DFT results

Task: estimate the GGA-PBEsol result for SnO2 (tin(IV) oxide) (P6222) (remark: doubtful: it includes the strain energy of another functional's geometry).
Answer: energy relative to the R32 phase 22.87 meV atom⁻¹

Task: estimate the SCAN result for AlTiO3 (P63/mmc) (remark: doubtful: it includes the strain energy of another functional's geometry).
Answer: energy relative to the R32 phase 216.9 meV atom⁻¹